Calculations on Ta on one N site 2.1 Å below the TiN(100) surface (Ta relaxes off the site) with rev-vdW-DF2 (remark: this method missed its lab check on pure metals; metastable, as a structure with a displaced host atom lies over 1 eV lower) yield a substitution energy of Ta for N, Ta from solid Ta, N returned to gaseous NH3 minus 3/2 H2 of 11.74 eV and a solute segregation energy (zero at the corresponding site 4.3 Å deep, negative where this site is more stable) of 0.32 eV.